Formula	Space group	Method	Magnetic moment per atom [μB per atom]
ZrPtIn	F-43m	r2SCAN	0.32